## MnCo$_2$Pb in Fm$\bar{3}$m, with the lattice vectors of MnCo$_2$Sn
rSCAN results
computed E$_{gap}$: 0.00 eV

## Zr$_2$TaTe$_6$ in C2/m, applied [100]–[010] shear of +4.5%
HSE06+D3(BJ) results
computed E$_{gap}$: 0.00 eV

## TaSnSe$_4$ in P$\bar{3}$m1
HSE06+D3(BJ) results
computed E$_{gap}$: 0.00 eV

## YSb$_2$O$_4$Cl in P4/mmm
revPBE0 results
computed E$_{gap}$: 2.44 eV

## SrPd$_2$SnP in I4mm
LDA (VWN) results
computed E$_{gap}$: 0.00 eV

## ScCu$_2$GeP in I4mm
DFT-HSE06 results
computed E$_{gap}$: 0.00 eV

## K$_2$TeBr$_4$I$_2$ in C2/m
HSEsol results
computed E$_{gap}$: 2.54 eV

## Sr$_4$In$_2$Zn$_6$Sn$_3$Ge$_5$ in Fmm2, with the lattice vectors of Sr$_4$In$_2$Au$_6$Sn$_3$Ge$_5$
DFT-HSE06 results
computed E$_{gap}$: 0.00 eV

## RbPbAs in P63mc
DFT-PBEsol results
computed E$_{gap}$: 0.48 eV

## Sc2Si4O11 in P-1, +1.6% uniaxial strain along [100]
HSE06+D3(BJ) results
computed E$_{gap}$: 6.03 eV

## Y2Ga4AlInN8 in Amm2
LAK results
computed E$_{gap}$: 1.97 eV

## Ti$_4$NiAg in P4/mmm, -1% (110) biaxial strain
DFT-HSE06 results
computed E$_{gap}$: 0.00 eV

## Ba$_2$Hf$_{13}$O$_{22}$ in Cmce, with the lattice vectors of Ba$_2$Ti$_{13}$O$_{22}$
DFT-HSE06 results
computed E$_{gap}$: 0.00 eV

## Ag$_5$Li$_3$ in P4/mmm, +1% (110) biaxial strain
WC results
computed E$_{gap}$: 0.00 eV

## ZnAl$_2$O$_4$ spinel in Fd$\bar{3}$m, applied [001]–[110] shear of +3%
DFT-PBEsol results
computed E$_{gap}$: 3.83 eV

## AuSbO$_2$ in P6$_3$/mmc
LAK results
remark: doubtful: so small a gap may close between the k-points
computed E$_{gap}$: 0.02 eV

## ZrTe in P63/mmc, on the lattice of TiTe
DFT-HSE06 results
computed E$_{gap}$: 0.00 eV

## BaAgAlF6 in P312, at 1.5 GPa
DFT-HSE06 results
computed E$_{gap}$: 5.10 eV

## Pb$_2$HgZnS$_4$ in R3m
DFT-PBEsol results
computed E$_{gap}$: 0.70 eV

## W$_4$SeTe$_7$ in Pm
DFT (LDA) results
computed E$_{gap}$: 0.79 eV

## InScZnO$_4$ in R3m, +2% (0001) biaxial strain, out-of-plane dimension fixed
DFT-r2SCAN results
computed E$_{gap}$: 2.16 eV

## In2ZnSnSe4 in I-42m
MS-PBEl results
remark: doubtful: so small a gap may close between the k-points
computed E$_{gap}$: 0.03 eV

## TiW3Si2C6 in P3m1
vdW-DF-cx results
computed E$_{gap}$: 0.00 eV

## C$_6$H$_{14}$N$_4$O$_6$ in P2$_1$/c, +3% (100) biaxial strain
DFT (LDA) results
computed E$_{gap}$: 2.96 eV

## V4CrMn in P4/mmm, +1.2% biaxial strain in the (100) plane
DFT-r2SCAN results
computed E$_{gap}$: 0.00 eV

## CH4 in I-43m, at 1 GPa
TPSSh results
computed E$_{gap}$: 9.58 eV

## NbAu$_2$Co in P4/mmm
PBEsol+SOC results
computed E$_{gap}$: 0.00 eV

## SnS$_2$ in Fd$\bar{3}$m, applied [001]–[110] shear of +3.6%
DFT-HSE06 results
computed E$_{gap}$: 2.04 eV
observed: SnS2 (P-3m1): band gap 2.28 eV (single crystal, p-type, halogen-free vapor transport, 5% excess sulfur)

## CaNiSi$_2$ in P6$_3$/mmc, -1% [0001] uniaxial strain
DFT-HSE06 results
computed E$_{gap}$: 0.00 eV

## Y$_3$FeSn in Pm$\bar{3}$m
PBEsol+DMFT results
computed E$_{gap}$: 0.00 eV

## RuO4 in C2/c, -1.5% uniaxial strain along [100]
HSE06+D3(BJ) results
computed E$_{gap}$: 3.47 eV

## Ir$_3$Cd$_7$ in Im$\bar{3}$m, -0.5% (111) biaxial strain
DFT-r2SCAN results
computed E$_{gap}$: 0.00 eV